When the Si vacancy (V_Si) near the SiO2/4H-SiC(11-20) interface (in 4H-SiC, d = 2.3 Å from interface 1, site CN = 4 (C)) is calculated with r2SCAN (remark: one site in one model; the defect moves or rebonds away from this site; a broken-symmetry spin state; the same calculation in HSE06 missed its lab check), the thermodynamic charge-state transition energy (0/-1) measured from the valence band top of 4H-SiC is 1.82 eV.